Calculations on the (111) surface plane of SnNi6Y12 (space group Im-3) with r²SCAN yield a non-dissociative CH4 adsorption energy with the r2SCAN functional of -0.18 eV.

Calculations on the (10-10) surface plane of Sn2Ni3Y (space group P-62m) with r²SCAN yield a non-dissociative CH4 adsorption energy with the r2SCAN functional of -0.15 eV.

With r²SCAN, we obtain for the (11-20) surface plane of LiNbO3-type ZnPbO3 a non-dissociative CH4 adsorption energy with the r2SCAN functional of -0.14 eV.

Calculations on the (10-11) surface of PbMo6S8 (space group R-3) with r²SCAN yield a non-dissociative CH4 adsorption energy with the r2SCAN functional of -0.21 eV.

Calculations on the (211) surface plane of A15 PbNb3 with r²SCAN yield a non-dissociative CH4 adsorption energy with the r2SCAN functional of -0.28 eV.

With r²SCAN, we obtain for the (100) surface plane of Sn2Sc4N (space group I4/mmm) a non-dissociative CH4 adsorption energy with the r2SCAN functional of -0.25 eV.

Calculations on the (110) surface of Sc4Ni3Ir (space group Im-3m) with r²SCAN yield a non-dissociative CH4 adsorption energy with the r2SCAN functional of -0.12 eV.

Calculations on the (10-1) surface plane of Sc6O5 (space group C2/m) with r²SCAN yield a non-dissociative CH4 adsorption energy with the r2SCAN functional of -0.17 eV.

Calculations on the (0001) surface plane of CuGeAsS (space group R3m) with r²SCAN yield a non-dissociative CH4 adsorption energy with the r2SCAN functional of -0.07 eV.

Calculations on the (001) surface plane of Sc4O5 (space group I4/m) with r²SCAN yield a non-dissociative CH4 adsorption energy with the r2SCAN functional of -0.14 eV.

With r²SCAN, we obtain for the (110) surface of B2 YIr (space group Pm-3m) a non-dissociative CH4 adsorption energy with the r2SCAN functional of -0.16 eV.

Calculations on the (110) surface plane of NbTi2O6 (space group P42/mnm) with r²SCAN yield a non-dissociative CH4 adsorption energy with the r2SCAN functional of -0.20 eV.

With r²SCAN, we obtain for the (011) surface plane of Ba2GeTe2Se2 (space group P21/m) a non-dissociative CH4 adsorption energy with the r2SCAN functional of -0.18 eV.

Calculations on the (001) surface plane of AuY5Te4 (space group I4/m) with r²SCAN yield a non-dissociative CH4 adsorption energy with the r2SCAN functional of -0.17 eV.

With r²SCAN, we obtain for the (10-10) surface plane of In2CaP2 (space group P63/mmc) a non-dissociative CH4 adsorption energy with the r2SCAN functional of -0.13 eV.

With r²SCAN, we obtain for the (010) surface of SmNiSi3 (space group Cmmm) a non-dissociative CH4 adsorption energy with the r2SCAN functional of -0.23 eV.